{"formula": "Zr2Zn3", "sg": "Fdd2", "case": "(110) surface, 7.7 Å film", "xc": "HSE06", "DOS within ~0.2 eV of EF [states/eV per atom]": 0.659}